1. AuAg [P-6m2], (11-20) surface, 5.8 Å film: PBEsol+D3(BJ) (remark: doubtful: it includes the strain energy of another functional's geometry) specific surface energy 1.8 J m-2
2. Nb6AlIn [Pm-3]: MACE-MPA-0 (machine-learned potential) volume 18 Å^3/atom